First-principles data

r²SCAN run on alpha-AlF3 (R-3c), C on F's site finished: distance between C and its nearest neighbor F in the +5 charge state = 1.31 Å, displacement of C from the lattice site in charge state +5 = 1.32 Å